Calculated properties

crystal; symmetry; system; method; remark; result
zircon-type ZrSiO4; -; Ir(Zr); HSE; -; "zero phonon line (electron capture at charge 0) 3.90 eV; relaxation energy (electron capture at charge 0) 0.80 eV; mean phonon energy (electron capture at charge 0) 97 meV; lower bound on the Huang Rhys factor (electron capture at charge 0) 8.3; classical barrier to nonradiative capture (electron capture at charge 0) 3.00 eV; emission peak if radiative (electron capture at charge 0) 3.10 eV"
diamond cubic elemental silicon; -; Ag(Si); r²SCAN with HSE06 band edges; -; zero phonon line (electron capture at charge +1) 0.71 eV
B-niobia; C2/c; H(i); HSE; "a lower state may be missing; not checked against measurements"; "zero phonon line (hole capture at charge 0) 3.66 eV; relaxation energy (hole capture at charge 0) 0.76 eV; mean phonon energy (hole capture at charge 0) 93 meV; lower bound on the Huang Rhys factor (hole capture at charge 0) 8.1; classical barrier to nonradiative capture (hole capture at charge 0) 2.76 eV; emission peak if radiative (hole capture at charge 0) 2.90 eV"
ordered Hf0.5Zr0.5O2; P-1; C(O), an ordered alloy, on the 2i site with 1 Hf + 2 Zr + 1 O neighbours at a mean 2.20 Å; r²SCAN with HSE06 band edges; -; "zero phonon line (hole capture at charge +1) 2.81 eV; relaxation energy (hole capture at charge +1) 1.51 eV; emission width at 300 K (hole capture at charge +1) 0.77 eV"
tungstenite (tungsten disulphide); P6_3/mmc; Cu(W); DD-RSH-CAM; this method missed its lab check on levels; "zero phonon line (electron capture at charge 0) 1.08 eV; relaxation energy (electron capture at charge 0) 0.05 eV; emission peak if radiative (electron capture at charge 0) 1.03 eV; emission width at 300 K (electron capture at charge 0) 0.12 eV"
Pb2ZrTiO6; R3m; N on O's site, on the 9b site with 1 Zr + 1 Ti + 1 Pb neighbours at a mean 2.19 Å; r²SCAN with HSE06 band edges; this method missed its lab check on levels; "zero phonon line (electron capture at charge 0) 2.83 eV; relaxation energy (electron capture at charge 0) 1.02 eV; mean phonon energy (electron capture at charge 0) 47 meV; classical barrier to nonradiative capture (electron capture at charge 0) 0.81 eV; emission width at 300 K (electron capture at charge 0) 0.61 eV"
ferroelectric orthorhombic hafnium dioxide; -; Cr(i); HSE; "a lower state may be missing; this method missed its lab check on levels"; "zero phonon line (hole capture at charge +2) 3.66 eV; relaxation energy (hole capture at charge +2) 1.12 eV; mean phonon energy (hole capture at charge +2) 65 meV; classical barrier to nonradiative capture (hole capture at charge +2) 1.43 eV; emission peak if radiative (hole capture at charge +2) 2.54 eV; emission width at 300 K (hole capture at charge +2) 0.69 eV"
CuAu-ordered Ga0.5Al0.5As; -; Ag(Al), an ordered alloy; r²SCAN with HSE06 band edges; -; "zero phonon line (hole capture at charge -2) 0.93 eV; relaxation energy (hole capture at charge -2) 0.09 eV; emission width at 300 K (hole capture at charge -2) 0.16 eV"
ordered Ga0.25Al0.75P; P-43m; Mo(Al), an ordered alloy; r²SCAN with HSE06 band edges; -; "zero phonon line (hole capture at charge 0) 1.37 eV; relaxation energy (hole capture at charge 0) 0.09 eV; emission width at 300 K (hole capture at charge 0) 0.16 eV"
beta-trisilicon tetranitride; -; Zr(Si); HSE; -; "zero phonon line (hole capture at charge -1) 4.48 eV; relaxation energy (hole capture at charge -1) 0.86 eV; mean phonon energy (hole capture at charge -1) 93 meV; lower bound on the Huang Rhys factor (hole capture at charge -1) 9.2; classical barrier to nonradiative capture (hole capture at charge -1) 3.83 eV; emission peak if radiative (hole capture at charge -1) 3.62 eV"
B1 magnesia; -; Cu(i); DD-RSH-CAM; "a lower state may be missing; this method missed its lab check on levels"; "zero phonon line (electron capture at charge +2) 5.47 eV; relaxation energy (electron capture at charge +2) 1.60 eV; mean phonon energy (electron capture at charge +2) 77 meV; lower bound on the Huang Rhys factor (electron capture at charge +2) 20.8; classical barrier to nonradiative capture (electron capture at charge +2) 2.34 eV; emission peak if radiative (electron capture at charge +2) 3.87 eV"
monoclinic As2Se3; P21/c; Sb on Se's site, on the 4e site with 2 As neighbours at a mean 2.45 Å; r²SCAN+rVV10 with HSE06 band edges; this method missed its lab check on levels; "zero phonon line (hole capture at charge -1) 1.02 eV; relaxation energy (hole capture at charge -1) 0.14 eV; mean phonon energy (hole capture at charge -1) 19 meV; lower bound on the Huang Rhys factor (hole capture at charge -1) 7.3; classical barrier to nonradiative capture (hole capture at charge -1) 1.36 eV; emission width at 300 K (hole capture at charge -1) 0.21 eV"